DFT results

At the WC level, tetragonal KHg4Bi2As [P4/mmm, #123] (remark: doubtful: the cell and its end members may not have kept one structure) shows an enthalpy of mixing ΔH_mix from the P4/mmm end members KHg4Bi3 and KHg4As3 of 24.05 meV atom⁻¹.